DFT results

ZnAlF5·2H2O [Imma]
functional: r2SCAN
mh* along c: 2.7 m0
hole effective mass along b: 5.4 m0

BaCu4As3 [P4/mmm]
functional: r2SCAN
shear modulus: 26.9 GPa
Young's modulus of elasticity: 71.8 GPa
ν: 0.34
theoretical density: 6.79 g/cm³
incompressibility K: 72.9 GPa
universal anisotropy index A^U: 0.89

ordered La2SbTe0.5S0.5 [Imma]
functional: r2SCAN+rVV10
reflectance at a wavelength of 450 nm: 32 %
reflectance at a wavelength of 550 nm: 31 %
reflectance at a wavelength of 633 nm: 28 %
reflectance at a wavelength of 650 nm: 27 %

DyMnB4 [Pbam]
functional: r2SCAN
C11: 510 GPa
C12: 62.5 GPa
C13: 74.2 GPa
C22: 501 GPa
C23: 70.5 GPa
C33: 344 GPa

Sr4Nb2O9 [Immm]
functional: r2SCAN
theoretical Eg^dir: 3.36 eV

Ba8Au2Si [Cm]
functional: r2SCAN
theoretical band gap: 0.0 eV

LaBO3 [Pnma]
functional: r2SCAN
C44: 63.8 GPa
C55: 62.9 GPa
C66: 41.5 GPa

C34H32N2S2 [P-1]
functional: r2SCAN+rVV10
splitting of the top two valence bands: 0.41 eV